Crystal; Symmetry; System; Theory; Remark; Result
Ti3W4; R-3m; (0001) face, thickness t = 12.7 Å; BEEF-vdW; -; vacuum work function 4.71 eV
NbRu2NiAl2; Amm2; (010) face, thickness t = 8.4 Å; r2SCAN; -; density of states N(E) averaged over approximately EF ± 0.2 eV 0.566 states/eV per atom
MnPt3Cu; Cmcm; (110) face, thickness t = 7.6 Å; HSE06; not the ground state; magnetization M 0.99 μ_B/atom
YScCS; R3m; -; MACE-MPA-0 (machine-learned potential); -; ΔHf -1.32 eV/atom